Calculated properties

non-crystalline InGaZnO4, Ga atom (bonded to 4 O; 3.55 Å from the defect) at an O vacancy holding two H (charge +2; as one H on metal and a hydroxyl; the missing O was bonded to 2 In and 1 Zn; nearest metals In at 2.0 Å, In at 2.3 Å, Zn at 2.7 Å, Ga at 3.4 Å and Ga at 3.6 Å)
functional: LAK on r²SCAN geometries
remark: such values missed their lab check; a learned potential made the glass; the structure isn't a minimum in HSE06; the sign means little, as η is near 1
⁷¹Ga NMR quadrupolar coupling parameter C_Q: -16.7 MHz